Calculated properties

When substitutional fluorine on the sulfur site (F_S) in ordered MoSe0.5S1.5 (#156) (Wyckoff site 1a, (x, y, z) = (0, 0, 0.37), atomic chemical potentials minimizing the defect formation energy) is calculated with r2SCAN+rVV10 with HSE06 band edges (remark: further charges may be stable), the ΔE_f(q = +1) with the Fermi energy at the VBM is 0.64 eV and the ΔE_f(q = -1) with the Fermi energy at the VBM is 2.97 eV.